| Crystal | Symmetry | System | Method | Remark | Result |
|---|---|---|---|---|---|
| ordered Ta0.5Nb0.5C | C2/m, monoclinic | R-3m configuration | LDA | - | density of states within about 0.4 eV of the Fermi level 0.339 states/eV per atom |
| MgCd2S2Se | I4mm, tetragonal | - | PBEsol+D3(BJ) | doubtful: it includes the strain energy of another functional's geometry | formation energy -0.87 eV per atom |
| Mn5Fe2Ni3 | P4/mmm, tetragonal | - | HSE | doubtful: it includes the strain energy of another functional's geometry | formation energy 0.09 eV per atom |
| InAu2Sb | P4/mmm, tetragonal | +0.5% strain applied along the [100] axis | LDA | - | volume 22.0 Å³ per atom |
| Ir3Fe | Cmcm, orthorhombic | (001) plane strained biaxially by +1% | GGA-PBEsol | - | net magnetic moment 0.00 μB per atom |
| Zr4HfSiN2 | P-6m2, hexagonal | - | GGA-PBEsol | - | density of states within about 0.2 eV of the Fermi level 0.576 states/eV per atom |
| HfTi3C3Si | R3m, rhombohedral | - | AM05 | - | density of states within about 0.2 eV of the Fermi level 0.291 states/eV per atom |
| TaNb5P6 | R3 | - | r²SCAN | - | volume 19.8 Å³ per atom |
| V4Mn5O12 | C2/c, monoclinic | - | r²SCAN | - | net magnetic moment 1.48 μB per atom |
| C2N4O4S3 | C2/c, monoclinic | - | LDA | - | hole mass (harmonic mean over directions) 6.413 m_e |
| Be2Si2P3Sb | C2, monoclinic | - | r²SCAN | - | hole mass (harmonic mean over directions) 0.301 m_e; shear modulus (Hill average) 66.52 GPa; Young's modulus (Hill average) 159.3 GPa; Poisson's ratio (Hill average) 0.197; longitudinal speed of sound in a polycrystal 7.359 km/s |
| Hf5Bi4 | I4/m, tetragonal | - | r²SCAN | - | lattice constant a 11.06 Å; lattice constant c 3.851 Å; density 12.18 g/cm³; mean distance to the nearest neighbour 3.005 Å |
| C10H8Br2I2N2Pd | P-1, triclinic | - | rVV10 | - | volume 15.5 Å³ per atom |
| RuRhNiIr | Cmm2, orthorhombic | - | PET-OMat-S (machine-learned potential) | - | lowest optical phonon at the zone centre (negative if imaginary) -151.3 cm⁻¹ |
| AuInSb | I4mm, tetragonal | - | MACE-MPA-0 (machine-learned potential) | without LO-TO splitting | highest zone-center phonon frequency 93 cm⁻¹ |
| IrI3 | R-3, rhombohedral | - | vdW-DF-cx | - | volume 32.0 Å³ per atom |
| Cs2Li2RhO4 | Immm | +3% biaxial strain in the (001) plane, other dimensions held | HSE | doubtful: the k-points may have missed a band edge, or a crossing of bands | calculated band gap 1.88 eV |
| CrFeIr2 | Pmmm, orthorhombic | - | MACE-MPA-0 (machine-learned potential) | without LO-TO splitting | highest zone-center phonon frequency 229 cm⁻¹ |
| C10H6Br2N2O4 | P-1, triclinic | - | r2SCAN+D3(BJ) | - | calculated smallest direct gap 1.540 eV |
| PdPt2BiTe | P2_1/m, monoclinic | - | HSE | doubtful: the cells may differ in a second way, such as a distortion that only some of them made, so their differences needn't come from the stated change | density of states within about 0.2 eV of the Fermi level 0.361 states/eV per atom |
| HfCu2 | I4/mmm, tetragonal | - | GGA-PBEsol | - | volume 14.6 Å³ per atom |
| La4Zn4Al3In | Pm, monoclinic | -1.5% strain applied along the [100] axis | r²SCAN | - | longest distance from In to its first shell of neighbours 3.480 Å; mean transverse strain 0.426 % |
| VGa2 | P6_222, hexagonal | - | GGA-PBEsol | - | calculated band gap 0.00 eV |
| niccolite (NiAs) | - | (0001) plane strained biaxially by +1.5% | r²SCAN | - | strain normal to the (0001) plane -1.228 % |